DFT results

HSE run on NaAgGa2Se4 in I-4 finished: formation energy from the elements = -0.78 eV atom⁻¹
WC run on Rh5Mo4W in P4/mmm finished: formation energy from the elements = -0.19 eV atom⁻¹
r2SCAN+D3(BJ) run on ReMoS4 in Pc finished: formation energy from the elements = -0.73 eV atom⁻¹
RPA@r2SCAN run on W2B3 in Imm2 finished: formation energy from the elements = -0.29 eV atom⁻¹